HSE predicts that Al on Si's site in SrTiSiO5 in C2/c (remark: further charges may be stable) has a transition level above valence band (+3/-1) of 1.03 eV and a transition level below conduction band (+3/-1) of 3.49 eV. r²SCAN gives the (110) surface of Co2ZnGe in Fm-3m (ending in Co2ZnGe over Co2ZnGe) a moment within spheres of topmost atoms (Co) of 1.36 μB. PBE0 predicts that the complex formed by O in an interstitial position and a Si monovacancy (O$_\text{i}$–V$_\text{Si}$) in beta-N$_{4}$Si$_{3}$ (remark: v_Si–O_i(-2) can rearrange into a lower defect; v_Si–O_i can rearrange into a lower defect; v_Si can rearrange into a lower defect) has a binding energy (positive if they attract) (v_Si(-2) + O_i(0) → v_Si–O_i(-2)) of 1.59 eV. r²SCAN predicts that the (10$\bar{1}$1) facet of CuIn in P6/mmm (outermost layer a half layer of Cu, subsurface In) has an outer atoms move out from slab middle (Cu) of -0.43 Å. r2SCAN with HSE06 band edges gives a Eu-on-Tl substitution (Eu$_\text{Tl}$) in AlO$_{4}$SiTl in Pnma (remark: further charges may be stable) a transition level above valence band (+2/+1) of 1.54 eV and a transition level below conduction band (+2/+1) of 3.29 eV. r2SCAN+rVV10 predicts that the (1 0 0) facet of Ag$_{2}$Se$_{2}$SnTe in Cmc2$_{1}$ (outermost layer AgSe, subsurface SnTe) has a tensile surface stress averaged over directions of -0.2 N/m. r²SCAN gives the (0 1 0) facet of CuS$_{2}$Tb in P2$_{1}$/c (outermost layer Tb, subsurface S) (remark: 4f levels left out) a tensile surface stress averaged over directions of -1.1 N/m. r2SCAN+rVV10 predicts that the (01$\bar{1}$2) facet of CdCl$_{6}$K$_{4}$ in R$\bar{3}$c (outermost layer a half layer of K, subsurface Cl) has a mean surface energy of 0.35 J/m² and a mean tensile surface stress averaged over directions of 0.2 N/m. HSE gives the complex formed by H in an interstitial position and an As monovacancy (H$_\text{i}$–V$_\text{As}$) in AsGa (remark: v_As–H_i(-2) can rearrange into a lower defect; v_As–H_i can rearrange into a lower defect; v_As can rearrange into a lower defect) a binding energy (positive if they attract) (Fermi level at the conduction band's bottom) of 1.47 eV. r²SCAN gives the (001) surface of BaNd2CoS5 in I4/mcm (ending in half a plane of S over Nd2S, from the bulk band edges) (remark: 4f levels left out) an electron affinity of 4.94 eV. r2SCAN+rVV10 gives a neutral Se monovacancy (V$_\text{Se}$) in gamma-InSe (3a position, fractional coordinates 0, 0, 0.49, selenium-rich environment) a defect formation energy of 2.58 eV. r2SCAN with HSE06 band edges gives Cl on O's site in Bi2Ge3O9 in P63/m (site 6h at 0.07 0.8 0.25) a unpaired electrons (charge +1) of 0.00, a unpaired electrons (charge 0) of 1 and a unpaired electrons (charge -1) of 0.00.